Calculated properties

With LDA, we obtain for rhombohedral PdRu (R3̄m) ((1+1) SL) a ρλ product along [001] of 4.550 10⁻¹⁶ Ω m².